Simulation summary

formula & symmetry & case & theory & remark & result & experiment \\
\hline
Al$_4$CoNb$_2$Rh & R$\bar{3}$m & at 12 GPa & PBE & doubtful & density of states within about 0.2 eV of the Fermi energy 0.448 states/eV per atom; spin polarization around the Fermi energy 23.95 % & - \\
B$_4$OsRu & Pmm2 & - & PBEsol & - & density of states within about 0.2 eV of the Fermi energy 0.213 states/eV per atom & - \\
MoS$_4$Zr & P$\bar{6}$m2 & -1.6% uniaxial strain along [0001] & LDA & doubtful & density of states within about 0.2 eV of the Fermi energy 0.212 states/eV per atom & - \\
As$_2$CaCoNi & I$\bar{4}$m2 & +2% biaxial strain in the (110) plane, other dimensions held & PBEsol & - & density of states within about 0.2 eV of the Fermi energy 0.799 states/eV per atom; spin polarization around the Fermi energy -29.85 %; largest on-site spin moment 0.644 μB; energy relative to the unstrained structure 7.108 meV per atom; mean in-plane stress (negative in compression) 3.503 GPa & - \\
AsGa$_2$InSb$_2$ & P3m1 & +1% biaxial strain in the (11-20) plane & PBEsol & - & density of states within about 0.2 eV of the Fermi energy 0.089 states/eV per atom; energy relative to the unstrained structure 1.621 meV per atom; mean in-plane stress (negative in compression) 0.941 GPa & - \\
S$_6$W$_2$Zr & P3m1 & -1.5% biaxial strain in the (0001) plane & rSCAN & doubtful & density of states within about 0.2 eV of the Fermi energy 0.111 states/eV per atom & - \\
Nb2Mo2S5Se3 & - & sheet & GFN1-xTB (tight binding) & - & density of states within about 0.2 eV of the Fermi energy 0.826 states/eV per atom & - \\
AlAsGaN & P3m1 & on the lattice of GaAlNP & PBEsol & - & density of states within about 0.2 eV of the Fermi energy 0.126 states/eV per atom & - \\
GaLa$_3$N$_4$ & Pm$\bar{3}$m & - & r2SCAN & - & density of states within about 0.2 eV of the Fermi energy 0.301 states/eV per atom & - \\
GeNi$_3$PtSi$_3$ & Pm & +2.4% biaxial strain in the (010) plane, other dimensions held & PBEsol & - & density of states within about 0.2 eV of the Fermi energy 0.349 states/eV per atom; mean in-plane stress (negative in compression) 8.023 GPa & - \\
Fe$_2$MnNi$_3$ & P4/mmm & -1% biaxial strain in the (001) plane & PBEsol & - & density of states within about 0.2 eV of the Fermi energy 1.019 states/eV per atom; spin polarization around the Fermi energy 20.74 %; largest on-site spin moment 2.435 μB; energy relative to the unstrained structure 2.495 meV per atom; mean in-plane stress (negative in compression) -3.440 GPa & - \\
HNiTa & Amm2 & - & PBEsol & - & density of states within about 0.2 eV of the Fermi energy 0.672 states/eV per atom; mean carrier speed at the Fermi energy 4.373 10⁵ m/s & - \\
HfMoP$_2$ & Imm2 & - & LDA (VWN) & - & density of states within about 0.2 eV of the Fermi energy 0.207 states/eV per atom; mean carrier speed at the Fermi energy 2.935 10⁵ m/s & - \\
NiPdPt$_2$Si$_4$ & Pm & - & r2SCAN & - & density of states within about 0.2 eV of the Fermi energy 0.282 states/eV per atom & - \\
Si$_2$TiW & Imm2 & -1% uniaxial strain along [001] & PBEsol & - & density of states within about 0.2 eV of the Fermi energy 0.360 states/eV per atom; mean carrier speed at the Fermi energy 5.335 10⁵ m/s; energy relative to the unstrained structure 0.924 meV per atom; uniaxial stress σ (positive in tension) -1.802 GPa & - \\
HfRu$_4$Si$_4$Ti & P4/mmm & - & r2SCAN & - & density of states within about 0.2 eV of the Fermi energy 0.401 states/eV per atom & - \\
GeSi$_5$W$_3$ & Imm2 & - & PBE & doubtful & density of states within about 0.2 eV of the Fermi energy 0.109 states/eV per atom & - \\
CNb$_3$O$_2$ & P$\bar{3}$m1 & on the lattice of Nb3CN2 & r2SCAN & - & density of states within about 0.2 eV of the Fermi energy 0.376 states/eV per atom & - \\
NbSbTe$_4$ & - & two-dimensional structure, +1% uniaxial strain in its plane, at right angles to a shortest lattice vector & LDA & - & density of states within about 0.2 eV of the Fermi energy 0.623 states/eV per atom & - \\
MoN$_3$NbTi & Amm2 & - & optB88-vdW & - & density of states within about 0.2 eV of the Fermi energy 0.124 states/eV per atom & - \\
Ni$_5$Si$_3$ & Cmmm & - & PBEsol & - & density of states within about 0.2 eV of the Fermi energy 0.443 states/eV per atom & - \\
PtAuPd2Zn4 & Pmmm & - & PBE & - & density of states within about 0.2 eV of the Fermi energy 0.275 states/eV per atom & - \\
CoO$_6$Sr$_2$Ti & P4/mmm & +4.5% uniaxial strain along [001], other dimensions held & LDA & - & density of states within about 0.2 eV of the Fermi energy 0.522 states/eV per atom; spin polarization around the Fermi energy -89.01 % & - \\
S$_2$Ti & P$\bar{3}$m1 & - & PBE+D3(BJ) & - & density of states within about 0.2 eV of the Fermi energy 0.175 states/eV per atom; mean carrier speed at the Fermi energy 3.334 10⁵ m/s & - \\
HfSe$_4$Zr & R$\bar{3}$m & -1.5% biaxial strain in the (0001) plane & PBEsol & - & density of states within about 0.2 eV of the Fermi energy 0.393 states/eV per atom; energy relative to the unstrained structure 7.170 meV per atom; mean in-plane stress (negative in compression) -3.583 GPa & - \\
C$_3$Ge$_2$Si$_5$ & I$\bar{4}$m2 & -3% biaxial strain in the (001) plane & LDA & - & density of states within about 0.2 eV of the Fermi energy 0.228 states/eV per atom & - \\
FeO$_6$Sr$_2$Ti & Fm$\bar{3}$m & +3% uniaxial strain along [110] & PBEsol & doubtful & density of states within about 0.2 eV of the Fermi energy 0.327 states/eV per atom; spin polarization around the Fermi energy -97.19 %; largest on-site spin moment 1.560 μB; energy relative to the unstrained structure 8.554 meV per atom; uniaxial stress σ (positive in tension) 8.194 GPa & - \\
L12 MnNi$_3$ & Pm$\bar{3}$m & -2.25% biaxial strain in the (001) plane, other dimensions held & PBE & - & density of states within about 0.2 eV of the Fermi energy 1.018 states/eV per atom; mean carrier speed at the Fermi energy 2.607 10⁵ m/s; spin polarization around the Fermi energy 7.13 %; largest on-site spin moment 3.058 μB; energy relative to the unstrained structure 15.91 meV per atom; mean in-plane stress (negative in compression) -9.933 GPa & unstrained MnNi3 (Pm-3m): ordered moment = 3.15 μB (for Mn, atomically ordered alloy, approximate value) \\
Fe$_7$Pd & Cmmm & -1% uniaxial strain along [100] & PBE & - & density of states within about 0.2 eV of the Fermi energy 0.915 states/eV per atom; spin polarization around the Fermi energy 7.52 %; largest on-site spin moment 2.678 μB; energy relative to the unstrained structure 0.396 meV per atom; uniaxial stress σ (positive in tension) -1.149 GPa & - \\
C$_2$N$_2$Ti$_3$V & R3m & -3% biaxial strain in the (0001) plane & PBE & - & density of states within about 0.2 eV of the Fermi energy 0.391 states/eV per atom & - \\
Cu$_2$La & P6/mmm & - & r2SCAN & - & density of states within about 0.2 eV of the Fermi energy 0.598 states/eV per atom; mean carrier speed at the Fermi energy 5.622 10⁵ m/s & - \\
CrN$_2$W & P$\bar{3}$m1 & +2% uniaxial strain along [0001] & PBEsol & doubtful & density of states within about 0.2 eV of the Fermi energy 0.660 states/eV per atom; mean carrier speed at the Fermi energy 4.642 10⁵ m/s; energy relative to the unstrained structure 7.998 meV per atom; uniaxial stress σ (positive in tension) 14.08 GPa & - \\